[r2SCAN] 2H-SiC (space group P6_3mc, no. 186): calculated least direct gap = 4.47 eV; vs expt.: SiC (cubic, F-43m): smallest direct gap 6.0 eV (300 K)